formula, symmetry, case, functional, remark, result
the reaction CH2NCH2* → CH2NCH* + H* on Ni/Si-terminated NiSi(111), -, -, rev-vdW-DF2, this method missed its lab check, activation barrier from the adsorbed reactant 1.24 eV
ordered Hf0.5Zr0.5O2, P-1, "Hf-site Au, alloy with ordered site occupancies", DD-RSH-CAM, "spin-orbit coupling matters here, and is left out; less sure for a partly filled d or f shell", transition level above valence band (+1/-1) 1.84 eV; transition level below conduction band (+1/-1) 4.68 eV; transition level above valence band (-1/-2) 3.78 eV; transition level below conduction band (-1/-2) 2.74 eV; transition level above valence band (-2/-3) 4.18 eV; transition level below conduction band (-2/-3) 2.33 eV
aqueous species MoOCl2(OH)2(H2O)⁻, -, "distorted octahedral, S = 1/2", B3LYP-D4/C-PCM with no outer waters, -, O-H bond length of the most positive H 0.971 Å; zero-point energy 147.3 kJ/mol; coordination number of Mo 6
the gas-phase reaction Ta(NEt)I3 → Ta(NEt)I2 + I, -, -, CCSD(T)//PBE0-D3(BJ), -, bond dissociation enthalpy at 298 K 335.3 kJ/mol